Calculated properties

| Crystal | Symmetry | Case | Theory | Remark | Result |
|---|---|---|---|---|---|
| Fe4NiAl5 | P4/mmm | - | EAM (force field) | - | isotropic shear modulus μ (Hill approximation) 36.89 GPa; Young's modulus E in the Hill approximation 96.27 GPa; elastic stiffness c11 104.5 GPa; elastic stiffness c12 71.94 GPa; elastic stiffness c13 71.64 GPa; elastic stiffness c33 101.4 GPa |
| (110)-oriented tetragonal In2MgSc3 surface | P4/mmm | 10.0 Å slab | HSE06 | doubtful: it includes the strain energy of another functional's geometry | surface formation energy 1.11 J/m² |